Calculated properties

| formula | space group | system | method | remark | result |
|---|---|---|---|---|---|
| β-Si3N4(0001) with 6.0 NH2 and 6.0 NH per nm² | - | etch step (*N)2SiF2 + HBr(g) → (*N)SiBrF2 + *NH (HBr breaking the Si-N back bond; once the site has reacted with 1 HF; the site also has a dative bond to *NH2), 1.50 nm² cell | ωB97M-V//r²SCAN+rVV10 | not checked against measurements; other bonds change too | reaction energy relative to the separated reactants, at the most favorable site found -0.90 eV |
| gas-phase reaction Ir(acac)(cod) + SiH$_2$Cl$_2$ → Ir(SiH$_2$Cl)(acac)(cod)Cl | - | acac: acetylacetonate, cod: 1,5-cyclooctadiene | ωB97X-D3(BJ) | - | Ir Hirshfeld charge (first reactant) 0.20 e; separation between the Si and Cl atoms of the second reactant's reacting bond 2.04 angstrom; MBO(Si–Cl) for the reacting bond in the second reactant 1.18; Hirshfeld (stockholder) charge of silicon in the second reactant 0.35 e |
| 4H-silicon carbide | No. 186 | chlorine replacing carbon complexed with vanadium replacing silicon, 4H polytype, charge +3, spin 1/2, on the quasi-cubic site of C and the quasi-cubic site of Si, about Cs symmetry, nucleus: Si with 4 C at 1.87 to 1.90 Å, 3.21 Å from the atom with the most spin, mean of 2 alike | HSE | the isotropic part lacks core polarization | smallest-magnitude principal value of the ²⁹Si hyperfine tensor -7.66 MHz; ²⁹Si principal hyperfine coupling constant (intermediate in magnitude) -8.12 MHz; ²⁹Si HF tensor principal value A$_{ii}$ (largest in magnitude) -9.81 MHz |
| AlP (aluminum phosphide) | No. 216 | under (111)[$\bar{1}$$\bar{1}$2] shear, all other stress components relaxed | RPBE | not checked against measurements; in r2SCAN an instability sets in before the peak | critical engineering shear strain at the stress peak 31.5 % |
| Sn(NMe2)4 adsorbed on bare θ-TaN(0001), ending in Ta | - | adsorbed as the whole molecule, 1.12 per square nanometre | rev-vdW-DF2 | the surface is metastable, as it has a lower form; at best metastable, as a reacted form is lower in r2SCAN+rVV10 | shortest H_ads–Ta_surf bond distance 2.29 angstrom |
| Si nitride Si-N scission by HF (SiF$_3$-N(SiH$_3$)$_2$ cluster, aqueous phase) | - | 6 additional explicit water molecules, 1 M etchant, associative mechanism | B3LYP-D4/C-PCM | this method missed its lab check; ωB97M-V's Si-N barriers are far below those from measured etch rates | free energy difference at 25 °C between the two points that fix the ωB97M-V barrier (upper minus lower) 36.6 kJ/mol |
| single interstitial K atom in a-Ta$_{39}$Al$_{14}$N$_{47}$ | - | largest-void insertion with ionic relaxation, mean of the per-site values | PBEsol on r²SCAN geometries | the same calculation in r2SCAN missed its lab check; a learned potential made the glass; single hops understate the barrier to diffusion | minimum migration energy for one hop 2.99 eV; saddle-point solution energy of the lowest-barrier hop vs. bulk K 4.72 eV |
| amorphous In-Ga-Zn oxide (In:Ga:Zn = 1:1:4) | - | Ga atom (bonded to 5 O at 1.82 to 2.10 Å), defect-free, quenched sample 6 | r²SCAN | such values missed their lab check; a learned potential made the glass | ⁷¹Ga QCC (C_Q) -22.5 MHz; electric field gradient asymmetry parameter 0.60 |
| clean Sc$_2$O$_3$(111) surface of the bixbyite phase | - | top Sc atom (originally bonded to 5 O) carrying 3 CF3COO (the surface has 3 H on its O atoms), simulation cell with a 1.67 nm² cross-section parallel to the surface | r²SCAN+rVV10 | a state may be metastable | Bader charge of the Sc atom 2.07 e; Q$_{Bader}$(ligands, total) -2.49 e; displacement of the Sc atom away from the surface 0.09 angstrom; d$_{min}$(Sc–surface) 1.88 angstrom; number of bonds anchoring the scandium atom to the surface that remain 3 |
| reaction [TeO(OH)$_2$(H$_2$O)] + C$_6$H$_8$O$_7$ ⇌ [Te(C$_6$H$_6$O$_7$)(OH)$_2$(H$_2$O)] + H$_2$O in aqueous solution | - | ligand, in any protonation state: citrate | PBE0-D3(BJ)/SMD//B3LYP-D4 with no outer waters | not checked against measurements, and ωB97M-V/SMD's mean absolute error on binding constants is 9.3 log units | common logarithm of the reaction equilibrium constant at 25 °C 5.6 |
| non-crystalline In–Ga–Zn oxide with [In]:[Ga]:[Zn] = 5:1:3 | - | In atom (bonded to 5 O at 2.09 to 2.21 Å), melt-quench model no. 5, without defects | r²SCAN | such values missed their lab check, which had only other elements; a learned potential made the glass | nuclear quadrupole interaction constant C_Q(¹¹⁵In) 232 MHz; electric field gradient asymmetry parameter 0.61 |
| bare (111)-oriented Ir | - | band of the up-and-down vibration of H bonded to three Ir (mixed with the in-plane vibration of H bonded to three Ir; one mode per cell) at the reacting site before the step SiH3* → SiH2* + H* (earlier: SiH4 dissociates at its bond to H), cell covering 1.0 square nanometres | r²SCAN+rVV10 | such values missed their lab check in r2SCAN+rVV10; one H had left the Si atom beforehand, which the equation doesn't show | wave number (harmonic) 1312 1/cm; harmonic frequency of the deuterated isotopologue (D replacing H) 930 1/cm |
| α-Al2O3 | R-3c | Ca on Al's site next to Ga on Al's site, charge 0, spin 1/2, about C1 symmetry, nucleus: Ca with 6 O at 2.08 to 2.32 Å, part of the defect, 4.13 Å from the atom with the most spin | PBEsol on HSE06 geometries | - | C$_Q$(⁴³Ca) -4.75 MHz; net spin within the atom's Voronoi cell 0.013 electrons |
| SiHCl$_3$ adsorbed on a Ni/Si-terminated NiSi(111) slab already carrying 0.6 iPr-dad per nm² | - | 1.54 nm² cell, iPr-dad: 1,4-diisopropyl-1,4-diazabutadiene | rev-vdW-DF2 | - | adsorbate Cl–Si bond length 2.05 angstrom; adsorbate Si–H bond length 1.48 angstrom |
| amorphous indium zinc oxide with an atomic In:Zn ratio of 2:1 | - | O atom (bonded to 2 In and 2 Zn at 1.94 to 2.24 Å) (the lower in coupling of 2 such), melt-quench model no. 7, without defects | HSE06 on r²SCAN geometries | such values missed their lab check; a learned potential made the glass | oxygen-17 quadrupolar coupling C_Q -2.49 MHz |
| hydrogen interstitial (H_i) in amorphous Ga-Zn oxide with Ga:Zn = 1:1 | - | - | HSE06 (relaxed in HSE06) | a learned potential made the glass; the activation energy is too high, to judge by measurements | SD across samples of the long-range migration barrier (from the deepest site), charge +1 0.12 eV |
| Zn(C$_2$H$_5$)$_2$* dissociation into Zn(C$_2$H$_5$)* and C$_2$H$_5$* on Ni(111) | - | - | rev-vdW-DF2 | this method puts whole depositions too far uphill | ΔE$_{rxn}$ (species adsorbed separately) -0.90 eV |
| transition state for acid hydrolysis of the In-O bond of In(OH)F(H$_2$O)-OIn(OH)$_2$(H$_2$O) (an In$_2$O$_3$ cluster model) by H$_3$O⁺ in water | - | 3 further explicit waters, etchant at 1 mol/L, hydrolysis; at this point: In-O breaks | B3LYP-D4/C-PCM | - | imaginary frequency (absolute value) 66 1/cm |
| monoclinic ZrO2 | P21/c | Cd on Zr's site, net spin 1 μB at charge +1 and 0 μB at charge 0 | HISS | the same atoms are lower as another defect; the host also self-traps holes; such values missed their lab check | vertical optical ionization energy, hole to the valence band, initial charge state +1 2.65 eV |
| NbB2 | P6/mmm | Sb on Nb's site | r²SCAN | - | Bader charge on Sb 1.11 e; atomic magnetic moment of antimony 0 μB; relaxation volume 7.8 Å³; d$_{min}$(Sb-B) 2.49 angstrom; d$_{min}$(Sb-Nb) 3.13 angstrom |
| bare Mo(110) | - | band of the torsion of CH3 bonded to three Mo (one mode per cell) at the reacting site before the step Me* → CH2* + H* (earlier: Me is adsorbed alone), 1.1 nm² cell | GGA-PBEsol | such values missed their lab check in r2SCAN+rVV10 | wave number (harmonic) 469 1/cm |
| single H atom inserted into amorphous Cu$_{60}$Zr$_{40}$ | - | most stable site in one supercell, with Zr atoms at 2.07, 2.12, 2.12 and 2.14 Å | r²SCAN | a learned potential made the glass | H Bader charge -0.73 e; estimated partial volume per H atom 1.2 Å³; displacement of the most displaced host atom (Zr) 0.05 angstrom |
| zinc-blende AlAs | F-43m | interstitial H, net spin 1 μB at charge 0 and 0 μB at charge -1 | r²SCAN | one charge is never the lowest (negative U); this method missed its lab check | E(0/−) - E$_{VBM}$ 0.30 eV; E$_{CBM}$ - E(0/−) 1.51 eV |
| the aqueous cleavage of the Si-N bond of Si(OPO(OH)2)(OH)2-NHSiH3 (a cluster model of nitride in phosphoric acid) by HF2⁻ with NH4⁺ | - | 3 further explicit waters, etchant at 1 mol/L, its parts already together, associative path | LC-ωPBE-D3(BJ)/SMD//B3LYP-D4 | this method missed its lab check; ωB97M-V's Si-N barriers are far below those from measured etch rates | overall free-energy barrier ΔG‡ (25 °C, largest climb from the reactants or any earlier minimum) 18.0 kJ/mol; lg(k/s⁻¹) per bond from Eyring theory at 25 °C and c(preassociated etchant) = 1 mol/L 9.6 |